bare (110) face of tungsten, reaction [C3H9O3Si]* + HfCl4 → Cl* + [C3H9O3Si]HfCl3* at a full inhibitor layer of trimethoxy(phenyl)silane (bound by SiPh(OMe)3 → SiC9H13O3* + ½ H2; 1.3 per nm²), 1.48 nm² cell | optB88-vdW//r2SCAN+rVV10 (remark: not checked against measurements; a lower path may exist; the top may be a constrained point on the way into the layer) | transition-state energy referenced to the reactants at infinite separation -0.97 eV
amorphous Al2O3 with 7.2 OH per nm², reaction O-H* + Ru(EtCp)2 → O-Ru(EtCp)* + EtCpH (Ru(EtCp)2 = bis(ethylcyclopentadienyl)ruthenium) at a full inhibitor layer of acetylacetone (enol) (bound by Hacac + OH* → C5H7O2* + H2O; 3.6 per nm²), less one molecule per cell,, 1.11 nm² cell | ωB97M-V//r2SCAN+rVV10 (remark: not checked against measurements; an unconfirmed saddle; one patch of a glass that a learned potential made; the slab has a lower form) | transition-state energy referenced to the reactants at infinite separation 2.16 eV | activation barrier relative to the adsorbed state 3.03 eV | increase in TS energy caused by the inhibitor, relative to the uninhibited surface, each at its best site 1.14 eV
bare (110) face of molybdenum, reaction [C2H5O]* + Mo(cht)(CO)3 → [C2H5O]Mo(cht)(CO)2* + CO (Mo(cht)(CO)3 = tricarbonyl(cycloheptatriene)molybdenum) at a full inhibitor layer of ethanol (bound by EtOH → C2H5O* + ½ H2; 5.9 per nm²), 1.54 nm² cell | r2SCAN+rVV10 (remark: not checked against measurements; from a constrained structure, not a true saddle; the constraint may raise the top) | transition-state energy referenced to the reactants at infinite separation 1.59 eV | activation barrier relative to the adsorbed state 2.16 eV
amorphous SiO2 with 4.1 OH per nm², reaction [C2F3O2]* + MoO2Cl2 → Cl* + [C2F3O2]MoO2Cl at a full inhibitor layer of CF3COOH (bound by CF3COOH + OH* → C2O2F3* + H2O; 3.4 per nm²), 1.45 nm² cell | ωB97M-V//r2SCAN+rVV10 (remark: not checked against measurements; one patch of a glass that a learned potential made; the slab has a lower form) | transition-state energy referenced to the reactants at infinite separation 1.27 eV | activation barrier relative to the adsorbed state 1.75 eV | reaction energy before product desorption, relative to the separated reactants -0.03 eV | reaction energy to the fully separated products, referenced to the separated reactants 0.69 eV
a-Si<sub>3</sub>N<sub>4</sub> with an areal density of 4.3 per nm² for NH<sub>2</sub> and 4.3 per nm² for NH, reaction N-H* + HfCp(NMe2)3 → N-Hf(C5H5)(NMe2)2* + HNMe2 (HfCp(NMe2)3 = (cyclopentadienyl)tris(dimethylamido)hafnium) at a full inhibitor layer of butyltrihydroxysilane (bound by Si(nBu)(OH)3 + NH2* → SiC4H11O3* + NH3; 3.4 per nm²), 1.16 nm² cell | ωB97M-V//r2SCAN+rVV10 (remark: not checked against measurements; from a constrained structure, not a true saddle; its edge-sharing tetrahedra may be unusually reactive; one patch of a glass that a learned potential made; the slab has a lower form) | transition-state energy referenced to the reactants at infinite separation 5.95 eV | activation barrier relative to the adsorbed state 6.85 eV | increase in TS energy caused by the inhibitor, relative to the uninhibited surface, each at its best site 6.49 eV
amorphous HfO2 with 6.7 OH per nm², reaction O-[C5H13O2Si]* + HfCp2Me2 → O-Hf(C5H5)2Me* + [C5H13O2Si]Me* (HfCp2Me2 = bis(cyclopentadienyl)dimethylhafnium) at a full inhibitor layer of trimethoxy(propyl)silane (bound by Si(nPr)(OMe)3 + H* → SiC5H13O2* + CH4O; 2.5 per nm²), less one molecule per cell,, 1.19 nm² cell | ωB97M-V//r2SCAN+rVV10 (remark: not checked against measurements; an unconfirmed saddle; one patch of a glass that a learned potential made) | transition-state energy referenced to the reactants at infinite separation 0.94 eV | activation barrier relative to the adsorbed state 2.13 eV
bare (0001) face of ruthenium, reaction HfCp(NMe2)3 → C11H22HfN3* + H* (by C-H scission; HfCp(NMe2)3 = (cyclopentadienyl)tris(dimethylamido)hafnium) at a full inhibitor layer of butanoic acid (bound by nPrCOOH → C4H7O2* + ½ H2; 6.3 per nm²), 1.57 nm² cell | optB88-vdW//r2SCAN+rVV10 (remark: not checked against measurements; a surface atom is drawn up, over an unknown barrier; from a constrained structure, not a true saddle) | transition-state energy referenced to the reactants at infinite separation 7.24 eV | activation barrier relative to the adsorbed state 8.05 eV | increase in TS energy caused by the inhibitor, relative to the uninhibited surface, each at its best site 9.42 eV